Calculated properties

Calculations on the bimolecular surface reaction of MoO2F2 and AlH2 adsorbates to AlH2F and MoO2F adsorbates on the (110) face of molybdenum with rev-vdW-DF2 (remark: a lower path, on which other bonds change too, may exist) yield a Mo-F distance in the transition state (breaking bond) of 2.07 Å, a F-Al distance in the transition state (forming bond) of 2.79 Å, a magnitude of the transition state's imaginary frequency (rigid slab) of 85 cm-1, a net Bader charge on the adsorbate in the transition state of -1.95 e and a zero-point correction to the forward barrier of -0.01 eV.

With rev-vdW-DF2, we obtain for MoF4(ads) → MoF3(ads) + F(ads) on tetragonal MoSi2(110) (Mo/Si termination) a Mo-F distance in the transition state (breaking bond) of 2.34 Å, a magnitude of the transition state's imaginary frequency (rigid slab) of 154 cm-1, a net Bader charge on the adsorbate in the transition state of -1.18 e and a zero-point correction to the forward barrier of -0.02 eV.

With rev-vdW-DF2, we obtain for the splitting of surface-bound MoNF3 into surface-bound MoNF2 and one fluorine adatom on the (001) face of beta-Mo2N terminated by molybdenum and nitrogen a Mo-F distance in the transition state (breaking bond) of 3.48 Å, a magnitude of the transition state's imaginary frequency (rigid slab) of 114 cm-1, a net Bader charge on the adsorbate in the transition state of -1.70 e and a zero-point correction to the forward barrier of -0.02 eV.

With rev-vdW-DF2, we obtain for the reaction MoF6* + H* → MoF5* + HF* on Si-terminated Mo3Si(110) a Mo-F distance in the transition state (breaking bond) of 2.21 Å, a F-H distance in the transition state (forming bond) of 1.27 Å, a magnitude of the transition state's imaginary frequency (rigid slab) of 1131 cm-1, a net Bader charge on the adsorbate in the transition state of -1.18 e and a zero-point correction to the forward barrier of -0.10 eV.